r²SCAN gives the (11-20) surface of HfTaNb [P3m1] (7.0 Å film) a density of states within about 0.2 eV of the Fermi energy of 1.341 states/eV per atom.
GGA-PBEsol gives PdTeSe(0 1 0) [P2_1/m, #11] (11.7 Å film) a density of states within about 0.2 eV of the Fermi energy of 0.500 states/eV per atom.
HSEsol predicts that PdMn2Hf3 [P4/mmm, #123] has a density of states within about 0.2 eV of the Fermi energy of 0.171 states/eV per atom.
PBEsol+SOC gives GdScGe [I4/mmm] a density of states within about 0.2 eV of the Fermi energy of 0.899 states/eV per atom, a largest on-site spin moment of 6.945 Bohr magnetons and a maximum absolute site-resolved orbital moment m_orb of 0.035 Bohr magnetons.
HISS predicts that Ti2RuB2 [P4/mbm] has a density of states within about 0.2 eV of the Fermi energy of 0.113 states/eV per atom.
HSE predicts that the (100) surface of ScCoC2 [P4/nmm] (15.0 Å film) has a density of states within about 0.2 eV of the Fermi energy of 0.142 states/eV per atom.
GGA-PBEsol gives Mo2NbTa(1 1 0) [P4/mmm, #123] (6.8 Å film) a density of states within about 0.2 eV of the Fermi energy of 1.153 states/eV per atom.
LDA predicts that ULiN2(0 0 1) [I4_1/amd, #141] (13.8 Å film) has a density of states within about 0.2 eV of the Fermi energy of 1.147 states/eV per atom, a DOS spin polarization near EF of 90.85 % and a largest on-site spin moment of 0.925 Bohr magnetons.
optB86b-vdW predicts that the (10-10) surface of MgCuP [P-62m] (21.7 Å film) (remark: doubtful) has a density of states within about 0.2 eV of the Fermi energy of 0.104 states/eV per atom.
WC gives bct tin(1 0 1) [I4/mmm, #139] (12.8 Å film) a density of states within about 0.2 eV of the Fermi energy of 0.616 states/eV per atom.
HSEsol predicts that PdV4 [Fmmm, #69] has a density of states within about 0.2 eV of the Fermi energy of 0.818 states/eV per atom.
HSE gives a film, in (100) orientation, of InCo2Hf2 (about 7 Å thick (on the ordered crystal's own axes), with Mn for the outermost Co) a density of states within about 0.2 eV of the Fermi energy of 0.429 states/eV per atom, a DOS spin polarization near EF of 37.00 % and a largest on-site spin moment of 4.231 Bohr magnetons.
HSE predicts that FeBaP(1 0 0) [P4/nmm, #129] (11.4 Å film) has a density of states within about 0.2 eV of the Fermi energy of 0.629 states/eV per atom.
HSE gives α-chromium(3 1 1) (6.4 Å film) a density of states within about 0.2 eV of the Fermi energy of 0.555 states/eV per atom.
HSE gives Mg2ZrRh [P4mm] a density of states within about 0.2 eV of the Fermi energy of 0.444 states/eV per atom and an avg. Fermi velocity vF of 4.842 10⁵ m/s.
HSE predicts that the (10-10) surface of Sc3CoAl3Sn2 [P-62m] (6.0 Å film) has a density of states within about 0.2 eV of the Fermi energy of 0.408 states/eV per atom.